Ti2TaSb in P4/mmm, (110) surface, 7.3 Å film; GGA-PBEsol; electron work function 4.3 eV
VNiGa in I4mm, neutral Vac_Ni, 27-atom cell, from the pure elements; GGA-PBEsol; defect formation energy 1.5 eV